Calculated properties

Compound & Case & Functional & Remark & Result \\
\hline
surface step N(CH$_3$)$_3$* + O* → CH$_3$N(CH$_2$)CH$_3$* + OH* on the (110) face of tungsten & - & r2SCAN+rVV10//rev-vdW-DF2 & not checked against measurements & Δ$_r$E for separately adsorbed species 0.35 eV \\
an isolated pair of neutral V and Rb atoms & lowest electronic state found, positive if the Rb end is positive & scalar-relativistic r2SCAN & - & dipole at 2 Å internuclear separation 5.47 D; dipole at 2.2 Å internuclear separation 5.48 D; dipole at 2.4 Å internuclear separation 5.47 D; dipole at 2.6 Å internuclear separation 5.63 D; dipole at 2.8 Å internuclear separation 5.75 D \\
α-cristobalite-type SiO$_2$(101) with a surface OCH$_3$ concentration of 4.9 × 10¹⁸ m⁻² & surface O atom (bonded to 2 Si; 2.3 Å below the surface's top heavy atom; one of 4 alike) & r2SCAN on r2SCAN+rVV10 geometries & - & O Bader charge (ground state) -1.61 e; O Bader charge (core-hole state, incl. hole charge) -0.89 e \\
dissociative electron attachment to gas-phase CuF yielding F⁻ and Cu & - & ωB97M-V//ωB97X-D3(BJ) & not checked against measurements & thermodynamic energy threshold E$_{thr}$ at 0 K 0.88 eV \\